First-principles data

When HgNi3O4 in No. 164 (start: HSE06) is calculated with DFT (HSE06), the HSE06 generalized Kohn–Sham gap underlying the G₀W₀ calculation is 1.46 eV.

We ran DFT (HSE06) on InMoO3 in No. 62 (start: HSE06) and found that its HSE06 generalized Kohn–Sham gap underlying the G₀W₀ calculation is 0.70 eV.

We ran DFT (HSE06) on Cu2MnSiO4 in No. 121 (start: HSE06) and found that its HSE06 generalized Kohn–Sham gap underlying the G₀W₀ calculation is 1.27 eV.

When CuCd4O5 in No. 87 (start: HSE06) is calculated with DFT (HSE06), the HSE06 generalized Kohn–Sham gap underlying the G₀W₀ calculation is 1.03 eV.

When CuMnAsO4 in No. 63 (start: HSE06) is calculated with DFT (HSE06), the HSE06 generalized Kohn–Sham gap underlying the G₀W₀ calculation is 1.89 eV.

We ran DFT (HSE06) on ZnFeO2 in No. 38 and found that its HSE06 generalized Kohn–Sham gap underlying the G₀W₀ calculation is 0.95 eV.

We ran DFT (HSE06) on brunogeierite (iron orthogermanate) (start: HSE06) and found that its HSE06 generalized Kohn–Sham gap underlying the G₀W₀ calculation is 2.17 eV.

When Cu2CoO2 in No. 66 (start: HSE06) is calculated with DFT (HSE06), the HSE06 generalized Kohn–Sham gap underlying the G₀W₀ calculation is 2.41 eV.

When Fe2AlVO6 in No. 146 (start: HSE06) is calculated with DFT (HSE06), the HSE06 generalized Kohn–Sham gap underlying the G₀W₀ calculation is 1.94 eV.

We ran DFT (HSE06) on Cu2MnSnO4 in No. 12 (start: HSE06) and found that its HSE06 generalized Kohn–Sham gap underlying the G₀W₀ calculation is 1.73 eV.

We ran DFT (HSE06) on CuFe(BO3)2 in No. 148 (start: HSE06) and found that its HSE06 generalized Kohn–Sham gap underlying the G₀W₀ calculation is 1.97 eV.

When Y2FeMoO6 in No. 146 (start: HSE06) is calculated with DFT (HSE06), the HSE06 generalized Kohn–Sham gap underlying the G₀W₀ calculation is 1.84 eV.

We ran DFT (HSE06) on CuAs2O6 in C2/m (start: HSE06) and found that its HSE06 generalized Kohn–Sham gap underlying the G₀W₀ calculation is 3.66 eV.

We ran DFT (HSE06) on Cu2Ge3O8 in No. 12 and found that its HSE06 generalized Kohn–Sham gap underlying the G₀W₀ calculation is 3.72 eV.

When MgMo2O5 in Cmcm is calculated with DFT (HSE06), the HSE06 generalized Kohn–Sham gap underlying the G₀W₀ calculation is 1.89 eV.

We ran DFT (HSE06) on vanadium antimonate in No. 109 (start: HSE06) and found that its HSE06 generalized Kohn–Sham gap underlying the G₀W₀ calculation is 1.79 eV.